First-principles data

Formula & Space group & System & Method & Remark & Result \\
\hline
monoclinic IGZO & P2/m & selenium-on-oxygen substitution (SeO), with an ordered cation distribution, O site with local environment 1 Ga + 3 In, mean neighbour distance 2.15 Å, net spin moment 0 μB when the charge is +6 and 1 μB when it is +5, in a metastable geometry when it is +6 & HISS & it has rearranged away from the named sites; the same atoms are lower as another defect; one charge is never the lowest (negative U); an unsure charge correction & mass-weighted lattice relaxation ΔQ between the +6 and +5 charge states 8.74 amu^½ Å; largest single-atom relaxation between charge states +6 and +5 0.90 Å \\
cubic BAs & F-43m & Ta on B's site & DD-RSH-CAM & - & distance between Ta and its nearest neighbor B in the -1 charge state 2.12 Å; off-centre displacement of the Ta atom at charge -1 2.03 Å; distance between Ta and its nearest neighbor B in the -2 charge state 2.11 Å; off-centre displacement of the Ta atom at charge -2 2.07 Å \\
O vacancy with 2 of its neighboring O swapped for 2 N, near the a-HfO2/a-In2O3 interface & - & 2.0 Å deep in a-HfO2, measured from interface 1 & HISS & one site in one model; shallow levels aren't counted; a nearby site is lower; a lower state of another sort isn't counted; includes a wider rearrangement of the stack & stable charge state at the a-In2O3 VBM 4 e; equilibrium defect charge in the n-type limit, EF = EC of amorphous In2O3 0.00 e \\
shorted SrRuO3(001)/PbZr0.5Ti0.5O3(001)/SrRuO3(001) MFM stack (tetragonal P4mm ferroelectric, SrO electrode termination) & - & 17 cation planes thick, ending in (Zr,Ti)O2, ordered alloy, cubic perovskite SrRuO3 strained to fit the film, abrupt single-domain model & LDA on r2SCAN+rVV10 geometries & the same calculation in r2SCAN+rVV10 missed its lab check; sensitive to spin; a band edge is near the Fermi level in r2SCAN+rVV10, so carriers may spill into the film; includes any change in the interface's bonding & ferroelectric modulation of the electron barrier height (polarisation away from minus towards the electrode) 1.82 eV \\
reaction Ru(C2H5)Cp(CO)2* + O* → Ru(cyclo[CCHCHCHCH])(C2H5)(CO)2* + OH* on Ru(10-11) & - & - & harmonic transition-state theory on rev-vdW-DF2 & this method missed its lab check on barriers; a ligand is bound by another atom than usual; a pose with a barely broken bond is lower & log10 of the reverse rate coefficient in s⁻¹ per surface site at 300 °C, for unit coverages of the reacting species -0.8 \\
180° DW on (010) in o-Hf0.5Zr0.5O2 (Pca21) & - & with the tetragonal pattern reversed and the polar layers shifted by half a cell, cations ordered in planes that alternate along c, at -2% biaxial strain across the polar axis & r2SCAN meta-GGA & not checked against measurements; a lower form on the path isn't counted & wall energy 340.6 mJ/m²; barrier for the whole wall to move one step, with oxygen staying in its cation tetrahedron 307.1 mJ/m² \\
gaseous GeH2 & - & name: germylene & ωB97X-D3(BJ) & - & ZPE 0.304 eV \\
cubic IrAl & Pm-3m & free-standing (110) slab, 4.02 nm thick,, 19 monolayers & PBEsol on rescaled r2SCAN geometries & not checked against measurements & formation energy per atom relative to the parent bulk crystal at 0 K 0.084 eV/atom; (E − E_bulk)/A at 0 K (A the nominal surface area) 2.02 J/m^2 \\
CrB-type YSi & Cmcm & r2SCAN structure, axes c < a < b & GGA-PBEsol & - & Sharvin conductance per unit area through the (001) plane 0.702 ×10¹⁵ S/m²; Sharvin conductance per unit area through the (100) plane 0.199 ×10¹⁵ S/m²; Sharvin conductance per unit area through the (010) plane 0.293 ×10¹⁵ S/m²; Sharvin conductance per unit area through the (110) plane 0.217 ×10¹⁵ S/m²; Sharvin conductance per unit area through the (101) plane 0.543 ×10¹⁵ S/m²; Sharvin conductance per unit area through the (011) plane 0.665 ×10¹⁵ S/m² \\
an isolated pair of neutral Si and Kr atoms & - & lowest electronic state found, spin-unrestricted & scalar-relativistic r2SCAN & - & Nα − Nβ at R = 0.2 Å 0.00; Nα − Nβ at R = 0.25 Å 4; Nα − Nβ at R = 0.3 Å 4; Nα − Nβ at R = 0.35 Å 4; Nα − Nβ at R = 0.4 Å 4; Nα − Nβ at R = 0.45 Å 4 \\
the reaction Rh(C2H4)2(Cp)* → Rh(cyclo[CCHCHCHCH])(C2H4)2* + H* on Rh(211) precovered with 15.7 H per nm² & - & 1.78 nm² cell & harmonic transition-state theory on r2SCAN+rVV10//rev-vdW-DF2 & the same calculation in rev-vdW-DF2 missed its lab check on clean surfaces' barriers; any barrier to entering the layer is left out; the slab's lower magnetic state isn't used; may be too fast, as any rise to the separated fragments isn't counted & decadic logarithm of the reactive sticking coefficient at 300 °C in the absence of blocking by the layer 0.0 \\
gaseous AlH3(OH2) & - & name: aquatrihydridoaluminium & PBE0-D3(BJ)//ωB97X-D3(BJ) & not checked against measurements & VIE 10.00 eV; IP_ad 8.88 eV \\
gas-phase dissociative ionization e⁻ + SnH3Ph → SnH2Ph⁺ + H + 2 e⁻ & - & - & CCSD(T)//ωB97X-D3(BJ) & not checked against measurements & thermodynamic energy threshold E_thr at 0 K 9.97 eV \\
H-doped Σ3(110) twist grain boundary in bcc molybdenum & - & area per solute atom of 0.84 nm² & GGA-PBEsol & only its sign in r2SCAN was checked against measurements & solute-induced change in the work of separation per solute atom in the Rice-Wang model, lowest-energy site on either fracture surface (negative = embrittling) -0.76 eV \\
gaseous SiHF2⁻ & - & singlet, anion of: difluorosilyl radical & ωB97X-D3(BJ) & - & Si–H distance 1.565 Å; r(Si-F) (center to ligand) 1.688 Å; fluorine–silicon–fluorine angle 98 deg; min ∠F-Si-H 95 deg; largest angle subtended at Si by F and H 96 deg \\
[Zn(NCS)(H2O)5]+ (solvent: water) & - & octahedral, singlet, ligand bound by 1 N; ligand, in any protonation state: thiocyanate & B3LYP-D4/C-PCM with no outer waters & - & oxygen–hydrogen bond length for the most positive hydrogen 0.971 Å; zero point energy EZP 345.4 kJ/mol; coordination number of Zn 6 \\
non-crystalline Al2O3 carrying 7.2 fluorine atoms per nm² of surface & - & F atom (in a molecule with no bond to the surface; bonded to Cl; one of 2 alike) of intact adsorbed ClF3, 0.90 nm⁻² coverage & r2SCAN on r2SCAN+rVV10 geometries & one small patch, and a learned potential made the glass; the surface is metastable, as it has a lower form; partly dissociated, with a bond stretched by over 18%; a bond of the surface opens; less sure, as electrons probably drifted into a level that the hole pulls down & Bader charge on F in the core-hole state, including the charge of the hole 0.14 e; gain in QTAIM electron population of the adsorbate due to the core hole (exaggerates the charge transfer) 0.31 \\
indium phosphide & - & iron-on-indium substitution (FeIn), total magnetic moment 5 μB for q = 0 and 4 μB for q = -1 & HSE06 hybrid DFT & this level is far from its measurements; such values missed their lab check & lattice relaxation energy in charge state 0, starting from the relaxed structure of charge state -1 0.12 eV; Huang–Rhys factor in charge state 0, starting from the geometry of charge state -1 5.1; effective phonon energy at charge 0, 0/-1 configuration coordinate 21 meV; lattice relaxation energy in charge state -1, starting from the relaxed structure of charge state 0 0.12 eV; Huang–Rhys factor in charge state -1, starting from the geometry of charge state 0 5.0; effective phonon energy at charge -1, 0/-1 configuration coordinate 22 meV \\
AlN(10-10), with one NH2 on each top Al and one H on each top N & - & reaction N-AlMe(OiPr)* + NH3 → N-Al(NH2)(OiPr)* + CH4 (co-reactant's ligand exchange; following N-H* + AlMe2(OiPr) → N-AlMe(OiPr)* + CH4; the grafted Al is bonded to one N and one NH2 of the surface), 0.93 nm² cell & transition-state theory on RPBE//r2SCAN+rVV10 & r2SCAN+rVV10 missed its lab check on barriers; a lower path may exist & log10(rate/s⁻¹) per free site from the gas at 1 Torr, 100 °C -24.3; log10(rate/s⁻¹) per free site from the gas at 1 Torr, 200 °C -18.4; log10(rate/s⁻¹) per free site from the gas at 1 Torr, 300 °C -14.6; log10(rate/s⁻¹) per free site from the gas at 1 Torr, 400 °C -11.8 \\
an O vacancy in a stack of orthorhombic Hf0.5Zr0.5O2 between TiN(111) electrodes with 5.6 more O per nm² & - & 3.9 Å from the electrode's outer plane at interface 1, in the orthorhombic Hf0.5Zr0.5O2, at a site bonded to 2 Hf + 1 Zr, 6.3×10¹³ per cm² & HSE06 hybrid DFT & one site in one model; includes a false magnetism of the electrode; not checked against measurements & E_form (EF = electrode Fermi level, μ referenced to molecular O2) 5.87 eV; energy cost of moving oxygen from this site to an interstitial site deep in the electrode (negative when favourable) 6.95 eV; energy cost of moving oxygen from this site into an existing nitrogen vacancy in the electrode (negative when favourable) 1.42 eV; segregation energy of this site's O to the nearer interface (negative = segregation favored) 1.47 eV \\
amorphous In2O3 & - & In atom (bonded to 5 O; 3.90 Å from the defect) at an O vacancy (charge 0; the missing O was bonded to 3 In; nearest metals In at 1.9 Å, In at 2.4 Å, In at 3.1 Å, In at 3.7 Å and In at 3.8 Å) & LAK on r2SCAN geometries & such values missed their lab check, which had only other elements; a learned potential made the glass; the structure isn't a minimum in HSE06; it may ionize in a larger cell; includes a lasting rearrangement of the glass & QCC C_Q for In-115 -224 MHz \\
scission of surface-bound CH3C(CH2)N into surface-bound CH3CN and CH2 on Cu(111) & - & - & harmonic transition-state theory on r2SCAN+rVV10//rev-vdW-DF2 & the same calculation in rev-vdW-DF2 missed its lab check on barriers & log10 of the forward rate coefficient in s⁻¹ at 200 °C 0.0; log10 of the forward rate coefficient in s⁻¹ at 300 °C 2.4; log10 of the forward rate coefficient in s⁻¹ at 400 °C 4.2; log10 of the reverse rate coefficient in s⁻¹ per surface site at 300 °C, for unit coverages of the reacting species 8.9 \\
oxygen interstitial near the heterointerface of an amorphous HfO2 film on amorphous InGaZnO4 & - & 1.8 Å into the amorphous HfO2 from interface 1, bonded to 3 Hf at charge +2, bonded to 1 Ga + 2 Hf + 1 In at charge -2, Fermi level at the VBM of amorphous InGaZnO4, against O2 molecules & HSE06 hybrid DFT & one site in one model; its depth differs with its charge; not checked against measurements & formation energy for a defect charge of -2 4.68 eV \\
atomic O on bare alpha-MoO3(010) & - & adsorbate density 0.77 nm^-2 & HSE06-D3//r2SCAN+rVV10 & not checked against measurements & E_slab+ads − E_slab − E_ads,free -1.78 eV; adsorption energy referenced to half a gas-phase O2 molecule 0.93 eV \\